Simulation summary

Zn4HgS3Te2 (11-20) [R3m], 4.1 Å film by PBEsol+D3(BJ) => EA 3.09 eV
Rb2RuCl5Br [I4mm], (100) surface, 3.5 Å film by HSE => EA 5.08 eV
HgCu2GeSe2Te2 (110) [Fmm2], 6.0 Å film by r2SCAN+SOC => EA 4.58 eV
Sn2Pb3Se5 (11-20) [R-3m], 8.5 Å film by r²SCAN => EA 3.48 eV
CsZnI3 [C2/m], (001) surface, 12.3 Å film by DFT-LDA => EA 2.16 eV
MgCd4Se5, (010) film, about 9 Å thick ({110} on the underlying cubic axes), with S for the outermost Se by HISS => EA 3.85 eV
Pb2UTeO8 (001) [P2_1/c], 4.0 Å film by GGA-PBEsol => EA 4.12 eV
Ga3B2P3Sb2 [R3m], (11-20) surface, 7.5 Å film by vdW-DF2 => EA 4.46 eV
Cu2GeSe3 (100) [Cmc2_1], 11.7 Å film by r²SCAN => EA 4.27 eV
Ge6SnSe8 [R-3], two-dimensional (2D) nanosheet, 1 layer by DFT-LDA => EA 4.89 eV
TlAcSe2 (11-20) [R-3m], 11.3 Å film by r²SCAN => EA 2.49 eV
La2OSe2 (110) [Cmc2_1], 16.1 Å film by optPBE-vdW => EA 3.69 eV
TlMoOI4 [C2], two-dimensional (2D) nanosheet, 2 layers by HISS (remark: not the ground state) => EA 4.98 eV
In2S (10-10) [P31m], 5.7 Å film by BEEF-vdW => EA 3.63 eV
ScCuSe2 [P3m1], (11-20) surface, 11.7 Å film by r2SCAN+SOC => EA 3.80 eV
RhLaGeO (100) [P4/nmm], 8.2 Å film by HSE => EA 3.50 eV